Compound; System; Method; Remark; Result
CuCl(110); reaction Cu* + Cl* + dmpe(g) → Cu vacancy + CuCl(dmpe)(g) (dmpe = 1,2-bis(dimethylphosphino)ethane) at a top Cu atom (originally bonded to 3 Cl), 1.60 nm² supercell; ωB97M-V//r²SCAN+rVV10; "not checked against measurements; the whole slab distorted, so it may not be the real surface"; overall reaction energy per atom removed 0.30 eV
regular O atom near the interface of SiO2 on 4H-SiC(1-100); 2.0 Å into the amorphous SiO2 from interface 1, total charge +1, reaction: among the atoms of H in a bond of the channel, a step that breaks C-H and forms O-H; DFT-HSE06; "one path at one site in one model; a more direct path may be much lower; not checked against measurements"; E_a,fwd 1.69 eV
4H-silicon carbide; titanium–oxygen complex (Ti_Si–O_C), 4H polytype, charge +1, spin 1/2, on the hexagonal site of C and the quasi-cubic site of Si, about Cs symmetry, nucleus: Si with 3 C at 1.83 to 1.86 Å and 1 O at 1.92 Å, 3.04 Å from the atom with the most spin; PBEsol on HSE06 geometries; -; net spin within the atom's Voronoi cell 0.018 electrons
bare Mo(110) surface; "band of the C-C stretch of CH3 bonded to C (mixed with the rock of CH2 bonded to C and Ru; the higher in wavenumber of 2 such; one mode per cell) at the reacting site after the step Ru(dmbd)(CO)3 → Ru(dmbd)(CO)2* + CO* (dmbd = 2,3-dimethylbutadiene), 1.1 nm² surface cell"; r²SCAN+rVV10; the product may have lower forms; "⟨d⟩ of the stretching bonds 1.498 Å; Cartesian interatomic force constant along the bond 20.4 eV/Å²; weight of the assigned motion in the band 42 %"
wurtzite aluminum nitride; nitrogen–yttrium complex (N_i–Y_Al), charge -1, Cs symmetry, local vibrational mode: the 2nd highest of 2, mainly a stretch of Al-N; RPBE at r²SCAN's lattice; may lie within the host's longitudinal optical band; harmonic frequency ω 902 cm-1
bixbyite dysprosia; substitutional cadmium impurity at the dysprosium site, at the 8a Wyckoff position with 6 O nearest neighbours, average distance 2.28 Å; DFT-r2SCAN; this charge state isn't settled; "nearest-neighbour Cd–O distance, charge state +1 2.27 Å; cadmium displacement from the lattice site in the +1 charge state 0.00 Å"
rupture of the In–As bond of In(OH)2(H2O)-AsH2 (a molecular model of InAs) on attack by acetic acid in water; 1 M etchant, 3 more waters treated explicitly, bond from the metal to the incoming group forms first; r²SCAN-D4/SMD//B3LYP-D4; "this method missed its lab check; the change with temperature is unreliable; the metal has fewer neighbors than in many solids, so may react far more easily than its film; the metal may hold too few waters; ωB97M-V's barriers on metals are below measured ones"; log10 of the Eyring rate constant per bond (s⁻¹) at 80 °C and 1 M etchant -0.9
amorphous ZrF4; reaction Zr* + 4 F* + 2 NH3(g) → Zr vacancy + ZrF4(NH3)2(g) at a top Zr atom (originally bonded to 6 F), 1.39 nm² supercell; r²SCAN+rVV10; "not checked against measurements; one site of one small amorphous model"; overall reaction energy per atom removed 1.06 eV